r²SCAN run on Ga2CuZr [Cmcm, orthorhombic] finished: Cu–Ga nearest-neighbor distance = 2.52 Å, Zr–Ga nearest-neighbor distance = 2.82 Å
r²SCAN run on Ni3ZnB2 [C2/m] finished: ΔHf = -0.29 eV per atom